DFT results

compound, space group, theory, real part of the dielectric function at 633 nm, ε″(633 nm)
La2GeSi3, "Imm2, no. 44", r2SCAN meta-GGA, -4.0, 17
RhNi2Ge, "Fmmm, no. 69", r2SCAN meta-GGA, -0.74, 32
Cu3Ag, R-3m, r2SCAN meta-GGA, -12, 6.6
TiTaPdPt, P4mm, r2SCAN meta-GGA, -0.94, 24